Simulation summary

AcN (P63mc) by r2SCANh => heat of formation -1.30 eV per atom